First-principles data

[HSE06 hybrid DFT] MgCdSeTe (Cc, #9), neutral vacant Cd site, 32-atom cell, μ_i = μ_i(pure element): defect formation enthalpy ΔH_f = 3.14 eV
[TM] HCuOF (P21/c, #14), neutral vacant O site, 32-atom cell, μ_i = μ_i(pure element) (remark: doubtful: it includes the strain energy of another functional's geometry): defect formation enthalpy ΔH_f = 3.62 eV
[PET-OMat-S (machine-learned potential)] GeRhTe3, neutral Rh-on-Te antisite in a sheet, 30-atom cell, from the pure elements: defect formation enthalpy ΔH_f = 2.32 eV
[r2SCAN meta-GGA] Mg4Rh5Zn (P4/mmm, #123), neutral vacant Zn site, 40-atom cell, μ_i = μ_i(pure element): defect formation enthalpy ΔH_f = 3.11 eV
[GGA-PBEsol] Mg2CdZn3S6 (Cm, #8), neutral vacant Zn site (site 1 of 3), 48-atom cell, μ_i = μ_i(pure element) (remark: doubtful: it relaxed to a cell whose proportions differ from the given one's by over 8%): defect formation enthalpy ΔH_f = 4.48 eV
[vdW-DF] Ga7AlAs2Sb6 (Cm, #8), neutral vacant As site (next to 4 Ga), 32-atom cell, μ_i = μ_i(pure element) (remark: doubtful: it includes the strain energy of another functional's geometry): defect formation enthalpy ΔH_f = 1.88 eV
[GGA-PBEsol] Y3Rh2AgIn3 (P31m, #157), neutral Rh on the Y site, 27-atom cell, μ_i = μ_i(pure element): defect formation enthalpy ΔH_f = 2.37 eV
[SOGGA11] MgRh2PtB (P4/mmm, #123), neutral vacant B site, 30-atom cell, μ_i = μ_i(pure element) (remark: doubtful: it includes the strain energy of another functional's geometry): defect formation enthalpy ΔH_f = 0.73 eV